{"compound": "TiTaN", "space_group": "P3m1", "method": "optPBE-vdW", "remark": "doubtful: it includes the strain energy of another functional's geometry", "formation energy [eV per atom]": -1.2}
{"compound": "Ca2GaSi", "space_group": "#38", "method": "MACE-MPA-0 (machine-learned potential)", "formation energy [eV per atom]": -0.5}